First-principles data

non-crystalline In-Ga oxide of metal composition In:Ga = 1:2, O atom (bonded to 1 In and 2 Ga; 2.97 Å from the defect) at an O vacancy holding two H (charge 0; as two H on metals; the missing O was bonded to 3 Ga; nearest metals Ga at 1.9 Å, Ga at 2.3 Å, Ga at 2.7 Å, Ga at 3.0 Å and Ga at 3.3 Å) by HSE06 on r2SCAN geometries (remark: such values missed their lab check; a learned potential made the glass; includes a lasting rearrangement of the glass) → ¹⁷O quadrupolar coupling constant C_Q 4.21 MHz
non-crystalline Ga-Zn oxide of metal composition Ga:Zn = 1:1, O atom (bonded to 2 Ga and 1 Zn; 3.25 Å from the defect) at an O vacancy holding two H (charge 0; as two H on metals; the missing O was bonded to 2 Ga and 1 Zn; nearest metals Ga at 1.8 Å, Ga at 2.1 Å, Zn at 2.1 Å, Ga at 3.5 Å and Zn at 3.7 Å) by HSE06 on r2SCAN geometries (remark: such values missed their lab check; a learned potential made the glass) → ¹⁷O quadrupolar coupling constant C_Q 5.19 MHz
amorphous In-Ga-Zn-O (In:Ga:Zn = 3:2:1), O atom (bonded to 1 In, 1 Ga and 1 Zn at 1.85 to 2.16 Å), defect-free, quenched sample 5 by HSE06 on r2SCAN geometries (remark: such values missed their lab check; a learned potential made the glass) → ¹⁷O quadrupolar coupling constant C_Q 4.65 MHz
low-density amorphous InGaZnO4 (5.24 g/cm³), O atom (bonded to 1 In and 2 Zn; to 1 In, 1 Ga and 2 Zn without the defect; 3.05 Å from the defect) at interstitial H (charge -1; as a hydroxyl; nearest metals Zn at 2.5 Å, Zn at 2.6 Å, In at 2.8 Å, Ga at 2.9 Å and Zn at 3.1 Å) by r2SCAN meta-GGA (remark: such values missed their lab check; a learned potential made the glass; the structure isn't a minimum in HSE06; metals trap two of the electrons, and in HSE06 such forms are almost never as stable as charge +1) → ¹⁷O quadrupolar coupling constant C_Q 4.60 MHz, asymmetry parameter η of the electric field gradient tensor 0.56
non-crystalline In-Ga oxide of metal composition In:Ga = 1:5, O atom (bonded to 1 In and 2 Ga; 1.77 Å from the defect) at interstitial H (charge +1; as a hydroxyl; nearest metals Ga at 2.3 Å, Ga at 2.5 Å, Ga at 2.6 Å, Ga at 2.7 Å and Ga at 2.9 Å) by LAK on r2SCAN geometries (remark: such values missed their lab check; a learned potential made the glass) → ¹⁷O quadrupolar coupling constant C_Q 3.82 MHz
amorphous In-Ga-Zn oxide (In:Ga:Zn = 5:1:3), O atom (bonded to 2 In and 2 Zn; to 2 In and 3 Zn without the defect; 2.58 Å from the defect) at an O vacancy holding one H (charge -1; as H on metal; the missing O was bonded to 3 In and 1 Zn; nearest metals In at 2.0 Å, In at 2.0 Å, Zn at 2.3 Å, In at 2.5 Å and In at 3.7 Å) by r2SCAN meta-GGA (remark: such values missed their lab check; a learned potential made the glass; it may ionize in a larger cell; metals trap two of the electrons, and in HSE06 such forms are almost never as stable as charge +1) → ¹⁷O quadrupolar coupling constant C_Q 2.00 MHz, asymmetry parameter η of the electric field gradient tensor 0.57
amorphous In-Ga-Zn-O (In:Ga:Zn = 1:4:1), O atom (bonded to 1 In and 2 Ga; 2.91 Å from the defect) at interstitial H (charge +1; as a hydroxyl; nearest metals Ga at 2.3 Å, Ga at 2.4 Å, Ga at 2.7 Å, Ga at 3.0 Å and Ga at 3.0 Å) by LAK on r2SCAN geometries (remark: such values missed their lab check; a learned potential made the glass) → ¹⁷O quadrupolar coupling constant C_Q 5.05 MHz
amorphous In-Ga-Zn-O (In:Ga:Zn = 1:1:4), O atom (bonded to 1 Ga and 3 Zn at 1.85 to 2.08 Å), defect-free, quenched sample 6 by HSE06 on r2SCAN geometries (remark: such values missed their lab check; a learned potential made the glass) → ¹⁷O quadrupolar coupling constant C_Q 2.94 MHz